Calculated properties

## scandium cobalt boride ScCo3B2 in P6/mmm, (11-20) surface, outermost layer 2 Co, subsurface ScCoB2 and, on the other side, outermost layer ScCoB2, subsurface 2 Co
r2SCAN meta-GGA results
avg. surface energy γs: 2.86 J m-2
average isotropic surface stress (positive = tensile): -1.2 N/m

## barium cobalt fluoride BaCoF4 in Cc, (0 1 0) surface, outermost layer F, subsurface F and Ba
r2SCAN+U results
avg. surface energy γs: 0.35 J m-2
onset of empty surface states below the bulk CB edge: 0.13 eV
average isotropic surface stress (positive = tensile): 0.4 N/m

## ordered YGe0.25Si0.75 in Pmm2, (1 0 0) surface, outermost layer Y2GeSi, subsurface Y2Si2 and, on the other side, outermost layer Y2Si2, subsurface Y2GeSi
r2SCAN meta-GGA results
avg. surface energy γs: 1.18 J m-2
average isotropic surface stress (positive = tensile): 2.2 N/m

## Ba2PtHfO6 in Fm-3m, (100) surface, ending in PtHfO4 over Ba2O2 and, on the other side, ending in Ba2O2 over PtHfO4
r2SCAN meta-GGA results
avg. surface energy γs: 1.37 J m-2
occupied surface-state level above the bulk VBM: 0.85 eV
onset of empty surface states below the bulk CB edge: 0.93 eV
average isotropic surface stress (positive = tensile): 2.0 N/m

## Zr5AlSn3 in P63/mcm, (0001) surface, ending in 2 Zr (out of Zr2Al) over Zr3Sn3 and, on the other side, ending in Al (out of Zr2Al) over Zr3Sn3
r2SCAN meta-GGA results
avg. surface energy γs: 1.69 J m-2
average isotropic surface stress (positive = tensile): 1.5 N/m

## lanthanum scandium oxide La2Sc2O5 in Imma, (1 1 0) surface, outermost layer LaO, subsurface O and, on the other side, outermost layer ScO, subsurface LaO
r2SCAN meta-GGA results
avg. surface energy γs: 1.29 J m-2
average isotropic surface stress (positive = tensile): 0.5 N/m

## strontium hafnium antimonide SrHfSb2 in R-3m, (10-11) surface, outermost layer Sr, subsurface Sb and, on the other side, outermost layer Sb, subsurface Hf
r2SCAN+rVV10 results
avg. surface energy γs: 1.05 J m-2
average isotropic surface stress (positive = tensile): 0.3 N/m

## Ba2DyNbO6 in Fm-3m, (100) surface, ending in O over 2 Ba and, on the other side, ending in DyNbO4 over O
r2SCAN meta-GGA results
avg. surface energy γs: 1.09 J m-2
occupied surface-state level above the bulk VBM: 0.67 eV
onset of empty surface states below the bulk CB edge: 0.18 eV
average isotropic surface stress (positive = tensile): 1.5 N/m